DFT results

According to r2SCAN meta-GGA, Ca2Zn2In (Immm) has a d<sub>NN</sub>(Zn–Zn) of 2.50 angstrom, a NN Zn–In separation of 2.77 angstrom and a NN Ca–Zn separation of 3.21 angstrom.
According to r2SCAN meta-GGA, TlBi2UO8 (Cmmm) has a NN U–O separation of 2.06 angstrom, a NN Tl–O separation of 2.07 angstrom and a NN Bi–O separation of 2.26 angstrom.